{"formula": "α-cristobalite SiO2(101) surface with a single-silanol density of 4.9 nm⁻²", "case": "reaction O-Si(OEt)3* + O3 → O-Si(OEt)2(OCHMe-OOOH)* (oxidant's insertion; following O-H* + Si(OEt)4 → O-Si(OEt)3* + EtOH; the grafted Si is bonded to one O of the surface), in-plane supercell area 1.63 nm²", "xc": "transition-state theory on HSE06-D3(BJ)//r2SCAN+rVV10", "remark": "not checked against measurements; one determinant describes ozone poorly", "log10 of the rate coefficient in s⁻¹ for crossing the barrier out of the adsorbed state at 300 °C": 7.3, "log10 of the rate coefficient in s⁻¹ for crossing the barrier out of the adsorbed state at 400 °C": 7.9}
{"formula": "bixbyite In2O3", "sg": "Ia-3", "case": "Pd on In's site, charge 0, spin 1/2, on the In site with 6 O at a mean 2.18 Å, about Ci symmetry, nucleus: In with 6 O at 2.13 to 2.23 Å, 3.32 Å from the atom with the most spin, mean of 2 alike", "xc": "DD-PBE0 on HSE06 geometries", "remark": "rough, as it's sensitive to the k-mesh; the isotropic part lacks core polarization", "¹¹⁵In isotropic hyperfine constant [MHz]": -10.1, "axial component of the ¹¹⁵In hyperfine tensor, (A∥ − a_iso)/2 [MHz]": 0.22}